crystal; symmetry; system; theory; result
BiPTa2O4Te4; Cm; on the lattice of BiPTa2O4Se4; DFT (PBEsol); "mean distance to the nearest neighbour 2.194 Å; mean distance from the Te site to its first shell of neighbours 2.685 Å"
Pb8S3Se5; Pm; +1.6% biaxial strain in the (001) plane, other dimensions held; rev-vdW-DF2; "mean distance to the nearest neighbour 2.992 Å; shortest distance from Pb to its first shell of neighbours 2.928 Å; longest distance from Pb to its first shell of neighbours 3.280 Å"
TiTaNbMo3; Cmm2; under +1.5% shear between [001] and [010]; r2SCAN meta-GGA; "mean distance to the nearest neighbour 2.723 Å; shortest distance from Ta to its first shell of neighbours 2.746 Å; longest distance from Ta to its first shell of neighbours 2.815 Å"
ordered AlP0.875As0.125; Pmm2; under uniaxial strain of +2% in the [010] direction, other dimensions fixed; DFT (PBE); "mean distance to the nearest neighbour 2.402 Å; shortest distance from P to its first shell of neighbours 2.392 Å; longest distance from P to its first shell of neighbours 2.420 Å"
CoCu2Al; Immm; biaxially strained by +1.5% in the (001) plane, cell otherwise fixed; DFT (PBEsol); "mean distance to the nearest neighbour 2.470 Å; shortest distance from Cu to its first shell of neighbours 2.470 Å; longest distance from Cu to its first shell of neighbours 2.914 Å"
NaLaVO4; I4mm; under +3.6% shear between [001] and [100]; DFT (PBE); "mean distance to the nearest neighbour 2.049 Å; shortest distance from O to its first shell of neighbours 1.842 Å; longest distance from O to its first shell of neighbours 2.336 Å"
NaLiSbNbS6; R3; under uniaxial strain of +4.5% in the [0001] direction, other dimensions fixed; DFT (PBE); "mean distance to the nearest neighbour 2.500 Å; shortest distance from S to its first shell of neighbours 2.362 Å; longest distance from S to its first shell of neighbours 3.084 Å"
TaNb2Te6; -; sheet; DFT (PBE); "mean distance to the nearest neighbour 2.787 Å; height between the outermost atoms 3.940 Å; lattice constant a 3.633 Å; lattice constant b 19.14 Å; mean distance from the Te site to its 3 nearest neighbours 2.815 Å"
WTeMo2O12; P4; biaxially strained by -2.25% in the (100) plane, cell otherwise fixed; r2SCAN meta-GGA; "mean distance to the nearest neighbour 1.838 Å; shortest distance from Te to its first shell of neighbours 1.876 Å; longest distance from Te to its first shell of neighbours 1.894 Å"
α-Cr2O3; -; under +2.4% shear between [11-20] and [1-100]; DFT-LDA; "mean distance to the nearest neighbour 1.903 Å; shortest distance from Cr to its first shell of neighbours 1.900 Å; longest distance from Cr to its first shell of neighbours 1.979 Å"
VO2(B); C2/m; under uniaxial strain of -3% in the [100] direction, other dimensions fixed; DFT (PBEsol); "mean distance to the nearest neighbour 1.793 Å; shortest distance from O to its first shell of neighbours 1.692 Å; longest distance from O to its first shell of neighbours 2.263 Å"
RuAs4; P21/c; biaxially strained by +2% in the (100) plane, cell otherwise fixed; DFT (PBE); "mean distance to the nearest neighbour 2.486 Å; shortest distance from As to its first shell of neighbours 2.471 Å; longest distance from As to its first shell of neighbours 2.646 Å"
Pt2GeSi; Pmc21; +3.38% shear strain between [001] and [100]; DFT (PBEsol); "mean distance to the nearest neighbour 2.428 Å; shortest distance from Ge to its first shell of neighbours 2.480 Å; longest distance from Ge to its first shell of neighbours 2.969 Å"
Bi4P3Cl3; C2/m; biaxially strained by -2.25% in the (001) plane, cell otherwise fixed; PBE+D3(BJ); "mean distance to the nearest neighbour 2.737 Å; shortest distance from P to its first shell of neighbours 2.294 Å; longest distance from P to its first shell of neighbours 2.825 Å"
Si6C5Ge; Cm; biaxially strained by +1% in the (001) plane, cell otherwise fixed; DFT (PBE); "mean distance to the nearest neighbour 1.945 Å; shortest distance from C to its first shell of neighbours 1.870 Å; longest distance from C to its first shell of neighbours 2.049 Å"
RbGaSiO4; P63; lattice fixed to that of RbAlSiO4; DFT (PBE); "mean distance to the nearest neighbour 1.858 Å; mean distance from the Ga site to its 4 nearest neighbours 1.839 Å"
ZrTe2; -; 2D sheet; DFT (PBEsol); "mean distance to the nearest neighbour 2.901 Å; height between the outermost atoms 3.716 Å; lattice constant a 3.860 Å; mean distance from the Te site to its 3 nearest neighbours 2.901 Å"
Hf2ZrS6; -; 2D sheet, under an in-plane biaxial strain of +0.75%; DFT (PBEsol); "mean distance to the nearest neighbour 2.539 Å; height between the outermost atoms 2.876 Å; shortest distance from Hf to its first shell of neighbours 2.536 Å; longest distance from Hf to its first shell of neighbours 2.541 Å"
Cr3GaB4; Pmmm; biaxially strained by +3.6% in the (001) plane, cell otherwise fixed; DFT (PBEsol); mean distance to the nearest neighbour 1.981 Å
TiMo; Cmmm; under +3.6% shear between [100] and [010]; DFT (PBEsol); "mean distance to the nearest neighbour 2.639 Å; shortest distance from Ti to its first shell of neighbours 2.639 Å; longest distance from Ti to its first shell of neighbours 3.140 Å"
ZrRu6Si6; P6/mmm; lattice fixed to that of ZrCo6Si6; r2SCAN meta-GGA; "mean distance to the nearest neighbour 2.341 Å; mean distance from the Ru site to its 10 nearest neighbours 2.416 Å"
MoFe2Al; I4/mmm; biaxially strained by -4.5% in the (001) plane, cell otherwise fixed; DFT (PBE); "mean distance to the nearest neighbour 2.466 Å; shortest distance from Mo to its first shell of neighbours 2.466 Å; longest distance from Mo to its first shell of neighbours 2.466 Å"
ordered SnS0.25Se0.25Te0.5; P2/m; lattice fixed to that of Pb4SSeTe2; DFT (PBE); "mean distance to the nearest neighbour 3.114 Å; mean distance from the Sn site to its 6 nearest neighbours 3.172 Å"
YAlO3; R32; lattice fixed to that of ScAlO3; DFT (PBE); "mean distance to the nearest neighbour 1.940 Å; mean distance from the Y site to its 6 nearest neighbours 2.192 Å"